Computed values

When the reaction Zn-O + H2O → Zn-OH + H-O of one molecule with one Zn-O bond in amorphous InGaZnO4 network (lowest found in a search over such bonds) is calculated with PBE0-D3(BJ) on r²SCAN+rVV10 geometries (remark: the same calculation in r2SCAN+rVV10 missed its lab check on reaction energies; a learned potential made the glass; the search is unsure in glasses with a metal; includes a lasting rearrangement of the glass), the reaction energy ΔE referenced to the isolated molecule and the bare glass, negative if favorable is -0.54 eV.
We ran r2SCAN on silicon nitride [P6_3/m] (β-Si3N4-type structure, in biaxial tension in (11-20), equal strains in the plane, free along its normal) (remark: past the peak, where the crystal may have given way; past the first instability in r2SCAN) and found that its average biaxial true stress at 21% equibiaxial strain is 50.0 GPa.
When the gas-phase dissociative ionization e⁻ + BCl(OH2) → BCl⁺ + H2O + 2 e⁻ is calculated with B2GP-PLYP-D3(BJ)//ωB97X-D3(BJ) (remark: not checked against measurements), the thermodynamic threshold energy at 0 K is 9.85 eV.
When CH2C(O)O* → CHC(O)O* + H* on Ru(10-11) is calculated with RPBE//rev-vdW-DF2 (remark: not checked against measurements), the reaction energy E_rxn, non-interacting separate adsorbates is -0.09 eV.
When a free pair of neutral cobalt and rhodium atoms (lowest electronic state found, relative to the separate atoms) is calculated with scalar-relativistic ωB97M-V (remark: not checked against measurements), the V(r = 0.7 Å) is 548.4 eV, the V(r = 0.8 Å) is 311.0 eV, the V(r = 0.9 Å) is 183.4 eV, the V(r = 1 Å) is 110.3 eV, the V(r = 1.1 Å) is 66.68 eV and the V(r = 1.2 Å) is 40.16 eV.
We ran rev-vdW-DF2 on solid Ni(C7H14NS2)2 (C7H14NS2 has SMILES CCCCN(CC)C(=S)[S-]) (molecular crystal, space group P21/c, 2 formula units per primitive cell) and found that its average Ni–S bond length is 2.203 Å, its nearest S–H distance between neighboring molecules is 2.67 Å, its shortest H···H contact between neighboring molecules is 2.22 Å, its nearest S–C distance between neighboring molecules is 3.48 Å and its nearest Ni–C distance between neighboring molecules is 4.18 Å.
When a C atom (in C3H9Si; bonded to 3 H and Si; one of 3 alike) of the adsorbed product of the step O-H* + SiMe3(NMe2) → O-SiMe3* + HNMe2 on hydroxylated wurtzite ZnO(0001) surface with 5.6 OH per nm² in bridge sites (coverage 0.92 per nm²) is calculated with PBEsol ΔSCF on r²SCAN+rVV10 geometries (remark: its lab check passed, but had no case like this; the slab has an unscreened polarization field; the slab's own field lowers the top's lines by roughly 0.2 eV against the substrate's; the product may have lower forms), the carbon 1s ionisation energy referred to the adsorbate-free surface's vacuum level after calibration against a single measured line is 287.78 eV.
When SiHBr2(ads) → SiBr2(ads) + H(ads) on hexagonal MoSi2(10-11) (Si termination) is calculated with rev-vdW-DF2 (remark: this method missed its lab check; the surface itself rearranges; no saddle, as the path falls straight to the products; the top lies below the separated reactants or products), the forward barrier on the proposed reaction coordinate, measured from the adsorbed reactant is -0.02 eV.
When a Ga_Zr-V_O pair in monoclinic zirconia (charge +1, on the O site with 3 Zr at 2.05 to 2.16 Å, atom: Ga with 5 O at 1.92 to 2.27 Å, part of the defect) is calculated with r2SCAN, the ground-state partial charge on gallium from Bader analysis is 1.96 e.
We ran PBEsol on GaN, layered hexagonal, buckling suppressed by constraint, Dy dopant on 33.3% of cation sites (stress-free, one quasi-random Ga32Dy16N48 cell) (remark: not checked against measurements) and found that its lattice parameter a is 3.542 Å and its c-axis length is 4.792 Å.
When an O atom (bonded to 3 Ga; to 4 Ga without the defect; 2.76 Å from the defect) at interstitial H (charge -1; as H on metal; nearest metals Ga at 1.6 Å, Ga at 1.9 Å, Ga at 2.8 Å, Ga at 2.9 Å and Ga at 2.9 Å) in amorphous form of Ga2O3 is calculated with r2SCAN (remark: such values missed their lab check; a learned potential made the glass; usually not the lowest form at this charge), the nuclear quadrupole coupling constant C_Q of ¹⁷O is 2.02 MHz and the η_Q is 0.88.
We ran r²SCAN-D4//ωB97X-D3(BJ) on the gas-phase dissociative ionization e⁻ + IrCl(PF3)2 → IrCl(PF3)⁺ + PF3 + 2 e⁻ (remark: not checked against measurements) and found that its thermodynamic threshold energy at 0 K is 11.54 eV.